DFT results

Compound & Space group & Case & Method & Remark & Weakest principal silicon-29 hyperfine coupling [MHz] & Middle principal silicon-29 HFC value by magnitude [MHz] & ²⁹Si principal hyperfine coupling constant of largest magnitude [MHz] \\
\hline
β-Si3N4 & - & carbon–hydrogen defect pair (C_Si–H_i), charge 0, spin 1/2, about Cs symmetry, nucleus: Si with 4 N at 1.72 to 1.77 Å, 2.79 Å from the atom with the most spin, mean of 2 alike & DFT-HSE06 & this charge is never the stable one; the isotropic part lacks core polarization & -0.94 & -1.62 & -4.61 \\
diamond cubic Si & - & molybdenum on a lattice site, charge -1, spin 1/2, about D2d symmetry, nucleus: Si with 4 Si at 2.35 to 2.36 Å, 3.87 Å from the atom with the most spin, mean of 8 alike & DFT-HSE06 & the isotropic part lacks core polarization & 1.00 & 3.17 & 3.21 \\
4H-SiC & P63mc & As on Si's site next to a vacancy of C, 4H polytype, charge +2, spin 1/2, on the hexagonal site of C and the hexagonal site of Si, about C3v symmetry, nucleus: Si with 4 C at 1.88 to 1.91 Å, 6.16 Å from the atom with the most spin, mean of 3 alike & DFT-HSE06 & the isotropic part lacks core polarization & -9.11 & -9.51 & -12.3 \\
low quartz (SiO2) & - & boron–nitrogen defect pair (B_Si–N_O), charge -1, spin 1/2, about C1 symmetry, nucleus: Si with 3 O at 1.63 Å and 1 N at 1.69 Å, 1.69 Å from the atom with the most spin & DFT-HSE06 & the isotropic part lacks core polarization & 41.2 & 46.1 & 48.9 \\
hafnon (HfSiO4) & - & oxygen divacancy (Vac_O–Vac_O), charge +1, spin 1/2, about C2v symmetry, nucleus: Si with 2 O at 1.66 Å, with the most spin & DFT-HSE06 & the isotropic part lacks core polarization & -23.1 & 88.8 & 98.3 \\
sinoite (Si2N2O) & - & fluorine–vacancy defect pair (F_O–Vac_N), charge -1, spin 1/2, about C1 symmetry, nucleus: Si with 1 O at 1.66 Å, 2 N at 1.78 to 1.81 Å and 1 Si at 2.52 Å, 3.01 Å from the atom with the most spin & DFT-HSE06 & the isotropic part lacks core polarization & 7.93 & 34.7 & 38.4 \\